| formula | symmetry | case | theory | result |
|---|---|---|---|---|
| colquiriite-type LiSrAlF6 | - | - | r²SCAN | cell volume per atom 13 Å³ per atom |
| (11-24)-oriented hexagonal LaNiSb surface | P63/mmc | no spin | r²SCAN | work function φ 3.1 eV |